r2SCAN meta-GGA predicts that Er3Pd7P4 (C2/m) (remark: 4f levels left out) has a computed VBM–CBM gap of 0.0 eV.

r²SCAN+rVV10 gives GdZnI5 (P-1) (remark: the magnetic order is undecided) a net magnetization of 0.0 Bohr magnetons per atom.

r2SCAN meta-GGA predicts that tetragonal CsPPt2 (P4/nmm) has a net magnetization of 0.0 Bohr magnetons per atom.

r2SCAN meta-GGA predicts that hexagonal Lu6MnSn2 (P-62m) has a formation enthalpy of -0.4 eV atom⁻¹.

DD-r²SCANH predicts that rhombohedral Cl2Li5N (R-3m) has a DD-r²SCANH direct–fundamental gap difference E_g,dir − E_g of 0.11 eV.

HSE06 hybrid DFT gives LiBiTe2 (P-3m1) a computed smallest direct gap of 1.46 eV.

DFT (PBE) predicts that trigonal O6SnTe2 (P-3) has an average volume per atom of 20 Å^3/atom.

r2SCAN meta-GGA predicts that BaCaTi2N4 (P4/nmm) has a net magnetization of 0.0 Bohr magnetons per atom.

r²SCAN+rVV10 gives AlHSe (P212121) a density of 3.62 g/cm³, an E_compound − E_competing phases of 15 meV/atom and an E_coh of 3.50 eV atom⁻¹.

r2SCAN meta-GGA predicts that hexagonal Au3CuKZn (P-6m2) has a density of 10.61 g/cm³, an E_coh of 2.96 eV atom⁻¹ and a Fermi-level density of states of 0.34 per eV per atom.

r2SCAN meta-GGA predicts that tetragonal Al2ClO4Yb (P4/mmm) has a formation enthalpy of -2.7 eV atom⁻¹.

HSE06 hybrid DFT predicts that orthorhombic BrF3K2Pd (Pma2) has a computed smallest direct gap of 3.28 eV.

r²SCAN+rVV10 predicts that cubic Cl6Cs2Ni (Fm-3m) has an average volume per atom of 28 Å^3/atom.

r2SCAN meta-GGA gives monoclinic F6InRb2Y (C2/c) a formation enthalpy of -3.3 eV atom⁻¹.

DFT (PBE) predicts that La5Ni2Te2 (Cmcm) has an average volume per atom of 29 Å^3/atom.

r²SCAN+rVV10 gives orthorhombic BaFeNO (I2_12_12_1) a maximum on-site magnetic moment of 3.24 Bohr magnetons, a spontaneous magnetization of 0.00 T and a FM stabilisation energy against the most favourable competing order of -578 meV per magnetic atom.